Simulation summary

Crystal; Theory; Remark; Result
AlHf on amorphous HfO2; r2SCAN; a learned potential made the glass; "workfunction of the detached gate metal 3.764 eV; ideal work of separation with unrelaxed surfaces 2.797 J m⁻²"
crystalline TaWC₂/amorphous alumina gate stack, with 2 interfacial O atoms per nm²; r2SCAN; a learned potential made the glass; "workfunction of the detached gate metal 5.478 eV; ideal work of separation with unrelaxed surfaces 2.743 J m⁻²"
crystalline Ta₃NbC₄/amorphous zirconia gate stack; r2SCAN; a learned potential made the glass; "workfunction of the detached gate metal 3.544 eV; ideal work of separation with unrelaxed surfaces 2.287 J m⁻²"
largely disordered Zr₃Pd/amorphous alumina gate stack, with 7 interfacial O atoms per nm²; r2SCAN; a learned potential made the glass; workfunction of the detached gate metal 3.422 eV
InZr/amorphous hafnium oxide gate stack; r2SCAN; a learned potential made the glass; "workfunction of the detached gate metal 3.602 eV; ideal work of separation with unrelaxed surfaces 1.848 J m⁻²"
Zr₃Os/amorphous zirconia gate stack; r2SCAN; a learned potential made the glass; "workfunction of the detached gate metal 3.426 eV; ideal work of separation with unrelaxed surfaces 3.923 J m⁻²"
Fe₃Hf/amorphous hafnium oxide gate stack; r2SCAN; a learned potential made the glass; "workfunction of the detached gate metal 3.655 eV; ideal work of separation with unrelaxed surfaces 3.400 J m⁻²"
crystalline Zr₃HfN₄/amorphous hafnium silicate gate stack, with 7 interfacial O atoms per nm²; r2SCAN; a learned potential made the glass; workfunction of the detached gate metal 4.326 eV
largely disordered La₃Pt/amorphous zirconia gate stack; r2SCAN; a learned potential made the glass; "workfunction of the detached gate metal 2.721 eV; ideal work of separation with unrelaxed surfaces 4.455 J m⁻²"
crystalline HfWN₂/amorphous hafnium oxide gate stack, with 4.5 interfacial O atoms per nm²; r2SCAN; a learned potential made the glass; workfunction of the detached gate metal 5.753 eV
W₃La/amorphous zirconia gate stack; r2SCAN; a learned potential made the glass; "workfunction of the detached gate metal 2.719 eV; ideal work of separation with unrelaxed surfaces 2.718 J m⁻²"
Ta₃Mo/amorphous zirconia gate stack; r2SCAN; a learned potential made the glass; "workfunction of the detached gate metal 4.034 eV; ideal work of separation with unrelaxed surfaces 3.667 J m⁻²"
largely disordered Pb₃Cd/amorphous zirconia gate stack, with 2 interfacial O atoms per nm²; r2SCAN; a learned potential made the glass; "workfunction of the detached gate metal 4.615 eV; ideal work of separation with unrelaxed surfaces 1.447 J m⁻²"
largely disordered LuMo/amorphous hafnium oxide gate stack; r2SCAN; a learned potential made the glass; "workfunction of the detached gate metal 3.283 eV; ideal work of separation with unrelaxed surfaces 4.240 J m⁻²"
largely disordered Ba₃Ta/amorphous alumina gate stack; r2SCAN; a learned potential made the glass; "workfunction of the detached gate metal 2.383 eV; ideal work of separation with unrelaxed surfaces 2.670 J m⁻²"
crystalline Zr₃NbN₄/amorphous hafnium oxide gate stack, with 4.5 interfacial O atoms per nm²; r2SCAN; a learned potential made the glass; workfunction of the detached gate metal 5.585 eV
crystalline Ag on amorphous Al2O3 with 2 O/nm² between them; r2SCAN; a learned potential made the glass; "workfunction of the detached gate metal 5.504 eV; ideal work of separation with unrelaxed surfaces 1.718 J m⁻²"
Zn₃Al/amorphous hafnium oxide gate stack; r2SCAN; a learned potential made the glass; "workfunction of the detached gate metal 4.196 eV; ideal work of separation with unrelaxed surfaces 1.312 J m⁻²"
CuTa/amorphous zirconia gate stack; r2SCAN; a learned potential made the glass; "workfunction of the detached gate metal 4.126 eV; ideal work of separation with unrelaxed surfaces 2.013 J m⁻²"
Mo₃Sr/amorphous hafnium silicate gate stack; r2SCAN; a learned potential made the glass; "workfunction of the detached gate metal 2.511 eV; ideal work of separation with unrelaxed surfaces 2.142 J m⁻²"
crystalline VAlN2 on amorphous ZrO2; r2SCAN; a learned potential made the glass; "workfunction of the detached gate metal 2.620 eV; ideal work of separation with unrelaxed surfaces 2.352 J m⁻²"
largely disordered La₃Hf/amorphous zirconia gate stack, with 2 interfacial O atoms per nm²; r2SCAN; a learned potential made the glass; "workfunction of the detached gate metal 2.812 eV; ideal work of separation with unrelaxed surfaces 4.345 J m⁻²"
crystalline beryllium/amorphous zirconia gate stack, with 4.5 interfacial O atoms per nm²; r2SCAN; a learned potential made the glass; "workfunction of the detached gate metal 3.935 eV; ideal work of separation with unrelaxed surfaces 3.293 J m⁻²"
Ir₃Au/amorphous hafnium oxide gate stack; r2SCAN; a learned potential made the glass; "workfunction of the detached gate metal 4.994 eV; ideal work of separation with unrelaxed surfaces 1.011 J m⁻²"
crystalline HfZrN₂/amorphous hafnium oxide gate stack; r2SCAN; a learned potential made the glass; "workfunction of the detached gate metal 3.897 eV; ideal work of separation with unrelaxed surfaces 1.603 J m⁻²"
V₃Mo/amorphous alumina gate stack; r2SCAN; a learned potential made the glass; "workfunction of the detached gate metal 3.834 eV; ideal work of separation with unrelaxed surfaces 2.965 J m⁻²"
largely disordered Be₃Hf/amorphous alumina gate stack, with 7 interfacial O atoms per nm²; r2SCAN; a learned potential made the glass; workfunction of the detached gate metal 3.985 eV
largely disordered Sc₃Ni/amorphous hafnium oxide gate stack, with 4.5 interfacial O atoms per nm²; r2SCAN; a learned potential made the glass; workfunction of the detached gate metal 3.314 eV
crystalline CuNi/amorphous hafnium oxide gate stack, with 7 interfacial O atoms per nm²; r2SCAN; a learned potential made the glass; "workfunction of the detached gate metal 6.258 eV; ideal work of separation with unrelaxed surfaces 2.210 J m⁻²"
In₃Co/amorphous zirconia gate stack; r2SCAN; a learned potential made the glass; "workfunction of the detached gate metal 4.042 eV; ideal work of separation with unrelaxed surfaces 0.437 J m⁻²"
Al₃Ru/amorphous alumina gate stack; r2SCAN; a learned potential made the glass; "workfunction of the detached gate metal 4.096 eV; ideal work of separation with unrelaxed surfaces 1.427 J m⁻²"
crystalline V₃ZrN₄/amorphous zirconia gate stack, with 7 interfacial O atoms per nm²; r2SCAN; a learned potential made the glass; workfunction of the detached gate metal 5.304 eV